Simulation summary

[rev-vdW-DF2] Ta in place of one Ru atom 2.2 Å below the Ru/Si-terminated CsCl-type RuSi(110) surface: height of the tantalum atom over the uppermost atoms of the pristine surface = -1.83 Å, Ta offset from the lattice site = 0.38 Å, minimum Ta–Ru interatomic distance = 2.51 Å, minimum Ta–Si interatomic distance = 2.67 Å, AIM atomic charge q_Ta = 1.10 e, greatest distance moved by a host atom = 0.46 Å
[rev-vdW-DF2] one Ta atom filling a single Rh vacancy 0.2 Å beneath the Al/Rh-terminated (110) facet of RhAl: height of the tantalum atom over the uppermost atoms of the pristine surface = 0.05 Å, Ta offset from the lattice site = 0.24 Å, minimum Ta–Al interatomic distance = 2.73 Å, minimum Ta–Rh interatomic distance = 2.81 Å, AIM atomic charge q_Ta = 0.22 e, greatest distance moved by a host atom = 0.19 Å
[rev-vdW-DF2] Ta substituting for one Mo atom at a depth of 1.7 Å in Si-terminated hexagonal MoSi2(10-11): height of the tantalum atom over the uppermost atoms of the pristine surface = -1.55 Å, Ta offset from the lattice site = 0.12 Å, minimum Ta–Si interatomic distance = 2.62 Å, AIM atomic charge q_Ta = 0.85 e, greatest distance moved by a host atom = 0.09 Å
[rev-vdW-DF2] substitutional Ta at a top-layer Si site of the Si-terminated PtSi(011) surface, tantalum atom shifts off its nominal site on relaxing, crystal axes b < a < c (remark: a host atom moved far off its site): height of the tantalum atom over the uppermost atoms of the pristine surface = -0.51 Å, Ta offset from the lattice site = 1.00 Å, minimum Ta–Pt interatomic distance = 2.48 Å, minimum Ta–Si interatomic distance = 2.51 Å, AIM atomic charge q_Ta = 1.24 e, greatest distance moved by a host atom = 1.50 Å